[r²SCAN] monoclinic Zn3MgO4 (space group Pm, monoclinic): ΔE relative to the Pc configuration = 0.210 meV atom⁻¹